Computed values

* ordered In₀.₅Ga₀.₅Se in R3m: r²SCAN ΔE_f -0.66 eV per atom
* CuGaSi2As4 in I-4: r²SCAN+rVV10 ΔE_f -0.20 eV per atom
* ThCuBeSi2 in I-4m2: r²SCAN+rVV10 ΔE_f -0.46 eV per atom
* CuAl in Pm3̄m: r²SCAN ΔE_f -0.17 eV per atom; vs measured: CuAl (C2/m): formation enthalpy -9.8 kcal/mol, or -0.212 eV/atom (298 K)
* ZrSiAs in P4/nmm: r²SCAN ΔE_f -0.82 eV per atom
* CaHg₃ in Pm3̄m: r²SCAN ΔE_f -0.41 eV per atom; vs measured: CaHg3 (P63/mmc): formation enthalpy -180 kJ/mol, or -0.466 eV/atom (298 K, Knudsen effusion mass spectrometry)
* YIrC in P42/mmc: LDA ΔE_f -0.52 eV per atom
* Y3Sc2Ge3 in P63/mcm: PBE ΔE_f -0.85 eV per atom
* Rh₃Pd₃Pt₄H₂ in P4̄m2: r²SCAN ΔE_f -0.04 eV per atom
* In₃AsSe₃ in Cmc2₁: r²SCAN+rVV10 ΔE_f -0.58 eV per atom
* CsIr2P2 in I4/mmm: r²SCAN ΔE_f -0.77 eV per atom
* zinc-blende strontium telluride: HSE06 ΔE_f -1.67 eV per atom
* Li₃CuBr₃Cl in P3m1: r²SCAN ΔE_f -1.46 eV per atom
* LiBiSe₂ in Fdd2: r²SCAN+D4 ΔE_f -0.80 eV per atom
* ScTiAl3C4 in P63mc: r²SCAN ΔE_f -0.52 eV per atom
* PaNSe in P4/nmm: r²SCAN+rVV10 ΔE_f -2.06 eV per atom